formula & space group & system & theory & remark & result \\
\hline
La2Ru2Ga & C2/c & - & DFT-HSE06 & - & V/N 21.9 A^3/atom \\
CuSiO3 & Pmma & Nb substituting for Si, 25% Nb & r²SCAN+rVV10 & not the ground state & lattice parameter a 7.865 Å; b-axis length 2.952 Å; length of lattice vector c 4.925 Å; mean distance between the dopant and its 4 nearest neighbours 1.851 Å; relative variation of the volume per atom 2.051 % \\
Be$_2$RaP$_2$ & I4/mmm, No. 139 & (100) surface plane, slab thickness = 11.3 Å & DFT-HSE06 & - & surface energy 0.76 J/m2 \\
Al$_4$AuCaGe$_2$ & R$\bar{3}$m, No. 166 & neutral Ge vacancy (VGe), simulation box of 32 atoms & DFT-r2SCAN & - & average outward breathing displacement of the defect's nearest neighbours -0.056 Å; largest atomic shift in the host crystal 0.265 Å \\
SnZn$_5$Li$_6$ & Immm, No. 71 & - & DFT-r2SCAN & - & bulk modulus B 38 GPa \\
Sc3Cu6Ga5 & C2/m & neutral Cu vacancy (next to 5 Cu, 4 Ga and 2 Sc), 28-atom cell, from the pure elements & DFT-r2SCAN & - & defect formation energy 1.10 eV \\
PtCoRh$_2$La$_6$ & R3, No. 146 & - & DFT-r2SCAN & - & mean density of states in a window of roughly ±0.4 eV centred on E$_F$ 0.696 states/eV per atom \\
SnZnAg$_2$STe$_3$ & Cm, No. 8 & substitutional I impurity at the Te site (ITe) (site 2 of 2), 1 out of 12 & DFT-r2SCAN & - & substitutional energy 0.02 eV \\
Rb2HfClBr5 & I4mm & - & TASK & - & computed largest gap near E$_F$ 4.417 eV; computed energy separation between the highest filled and lowest empty states 4.417 eV \\
PtSnS$_3$Se & C2/m, No. 12 & neutral Pt-on-Sn antisite (PtSn) (next to 4 S and 2 Se), simulation box of 48 atoms & vdW-DF3-opt2 & - & computed largest gap near E$_F$ 0.683 eV; computed energy separation between the highest filled and lowest empty states 0.683 eV \\
Mg2InSbN4 & Pmn21 & - & HISS & - & computed largest gap near E$_F$ 3.159 eV; computed energy separation between the highest filled and lowest empty states 3.159 eV \\
dimolybdenum carbide (Mo$_2$C) & P$\bar{3}$1m, No. 162 & substitutional Si impurity at the C site (SiC) (site 1 of 2), 1 out of 9 & AM05 & - & mean density of states in a window of roughly ±0.4 eV centred on E$_F$ 0.605 states/eV per atom \\
LaN$_2$ & I4/mmm, No. 139 & substitutional C impurity at the N site (CN), dopant: C, 4.17% & DFT-HSE06 & doubtful: the cells may differ in a second way, such as a distortion that only some of them made, so their differences needn't come from the stated change & mean density of states in a window of roughly ±0.4 eV centred on E$_F$ 0.335 states/eV per atom \\
Mo$_4$W$_5$ & C2/m, No. 12 & (100) surface plane, slab thickness = 14.1 Å & DFT-r2SCAN & - & mean density of states in a window of roughly ±0.2 eV centred on E$_F$ 0.800 states/eV per atom \\
Y$_2$GeCl$_2$ & R$\bar{3}$m, No. 166 & isolated sheet, thickness 1 layer & r²SCAN+D3(BJ) & - & electron affinity 4.05 eV \\
Zn$_2$BeSTe$_2$ & P6$_3$mc, No. 186 & (10$\bar{1}$0) surface plane, slab thickness = 3.5 Å & DFT-HSE06 & - & electron affinity 2.79 eV \\